Q: What does r2SCAN on r2SCAN+rVV10 geometries give for a surface Rh atom (bonded to H and 9 Rh; level with the adsorbate-free surface's top heavy atom; one of 7 alike) beside the adsorbed product of the step SiH3* → SiH2* + H* (earlier: SiH4 dissociates at its bond to H) on uncovered (111) face of rhodium (coverage 1.01 per nm²) (remark: two H had left the Si atom beforehand, which the equation doesn't show; the product may have lower forms)?
A: The Bader effective charge of rhodium in the ground state is -0.01 e, the atoms-in-molecules (AIM) charge on Rh with the core vacancy present and its charge counted is -0.13 e and the max–min spread in initial-state Rh 3d5/2 chemical shifts among like atoms is 0.12 eV.